Simulation summary

crystal & space group & case & experiment & functional & remark & result \\
\hline
orthorhombic FeMgLiO3 & No. 44 & +1.5% [001] uniaxial strain & - & r2SCAN & - & electron band mass 3.44 m0 \\
hexagonal Cu5Ta & No. 189 & - & - & MS-B86bl & - & N(E) within ~0.2 eV of EF 0.423 states/eV per atom \\
monoclinic ZrO2 & - & +3% [010]/[100] shear strain & - & r2SCAN & doubtful & directional harmonic mean hole mass ⟨1/mh*⟩⁻¹ 2.680 m0 \\
tetragonal CrMn8 & No. 139 & - & - & PBEsol+SOC & - & magnetic moment per atom 0.6 μB/atom \\
rhombohedral NbLiN2 & No. 166 & - & - & HSE06 & - & calculated smallest direct gap 2.260 eV \\
tetragonal CrSi2 & No. 123 & - & CrSi2 (P6222): formation enthalpy -0.334 eV/atom (298 K) & MACE-MPA-0 (machine-learned potential) & not the ground state & formation enthalpy -0.1 eV per atom \\
Sc4SiGeSe2 & P2/m & - & - & MACE-MPA-0 (machine-learned potential) & - & formation enthalpy -1.2 eV per atom \\
orthorhombic InTlF2 & No. 38 & - & - & PBEsol & - & directional harmonic mean hole mass ⟨1/mh*⟩⁻¹ 0.710 m0 \\